{"compound": "PbCdK2O4", "space_group": "P2/m, monoclinic", "method": "PBEsol", "G_VRH [GPa]": 40.41, "isotropic Young's modulus in the Voigt–Reuss–Hill (VRH) scheme [GPa]": 104.3, "Hill-averaged Poisson ratio": 0.290, "v_L (polycrystal) [km s⁻¹]": 4.655, "polycrystalline transverse sound velocity [km s⁻¹]": 2.531, "elastic Debye temperature θ_D [K]": 339.4}
{"compound": "AlIn3Zn2O8", "space_group": "R-3m, rhombohedral", "system": "Pb(In), 1 in 6", "method": "N12", "remark": "doubtful: it includes the strain energy of another functional's geometry", "substitution energy E_sub [eV]": 2.82}
{"compound": "AlBa2 (10-10)", "space_group": "P-62m, hexagonal", "system": "15.2 Å film", "method": "LDA", "remark": "doubtful: it includes the strain energy of another functional's geometry", "E_surf [J m-2]": 0.62}
{"compound": "Ruddlesden-Popper ZrBa2O4", "system": "Pb(Zr), 1 in 5", "method": "r²SCAN", "unit cell dimension a [Å]": 4.218, "c [Å]": 13.44, "doped-site bond distance d_avg, averaged over the 6 nearest neighbours [Å]": 2.166, "volumetric strain based on volume per atom [%]": 0.819}
{"compound": "Mo3Ti2Si3", "space_group": "Ibam, orthorhombic", "method": "PBEsol", "cell volume per atom [Å3/atom]": 14.3}
{"compound": "Al6IrLa", "space_group": "P4/mmm, tetragonal", "method": "HSE06", "near-Fermi-level density of states (DOS, window half-width ≈ 0.4 eV) [states/eV per atom]": 0.266}
{"compound": "La3YPt8", "space_group": "Cm", "system": "Cu substituting for Pt (site 1 of 4), 1 in 24", "method": "PBEsol", "substitution energy E_sub [eV]": 1.07}
{"compound": "AlMg3B8", "space_group": "P6/mmm, hexagonal", "system": "Al(Mg)^0 (site 1 of 2), 48-atom cell", "method": "r²SCAN+D4", "near-Fermi-level density of states (DOS, window half-width ≈ 0.4 eV) [states/eV per atom]": 0.160}
{"compound": "alpha-cristobalite GeO2", "system": "Co(Ge), 1 in 8", "method": "LDA", "substitution energy E_sub [eV]": 4.07}
{"compound": "Pd5ScSi", "space_group": "P4/mmm, tetragonal", "system": "V(Sc)^0, 28-atom cell, from the pure elements", "method": "N12", "remark": "doubtful: it includes the strain energy of another functional's geometry", "energy of formation [eV]": 5.01}
{"compound": "Ti7WSi5Ge3", "space_group": "Pm, monoclinic", "system": "V(Ge)^0 (next to 2 Ge, 2 Si, 7 Ti and 1 W), 32-atom cell", "method": "r²SCAN", "near-Fermi-level density of states (DOS, window half-width ≈ 0.4 eV) [states/eV per atom]": 0.650}
{"compound": "Mg6RhIn2", "space_group": "P31m", "system": "Cd substituting for In, 1 in 12", "method": "optB88-vdW", "remark": "doubtful: it includes the strain energy of another functional's geometry", "substitution energy E_sub [eV]": -0.01}